Task: estimate the r²SCAN result for Cr5Rh6Sb in No. 12.
Answer: calculated band gap with spin-orbit coupling 0.00 eV

Task: estimate the r²SCAN result for Y4Ni3Rh in No. 25.
Answer: unscreened plasma energy of free electrons 3.73 eV, least unscreened plasma energy over polarisations 2.55 eV, lowest plasmon 9.08 eV, plasmonic quality −ε1/ε2 at 633 nm 0.24, sunlight absorbed by an opaque piece 41 % and daylight through a 10 nm film 23 %

Q: What does r²SCAN give for NbVPd4 in No. 12 (remark: metallic, and in good metals electrons carry most of the heat)?
A: The bulk over shear modulus is 2.71, the longitudinal sound speed is 5.22 km/s, the transverse sound speed is 2.60 km/s, the mean sound speed is 2.91 km/s, the Debye temperature is 351 K and the minimum lattice thermal conductivity is 0.95 W/(m K).

Q: What does r²SCAN give for La4PtN2 in No. 63?
A: The mean Bader basin volume (La) is 23.2 Å³, the mean Bader basin volume (Pt) is 33.4 Å³ and the mean Bader basin volume (N) is 16.9 Å³.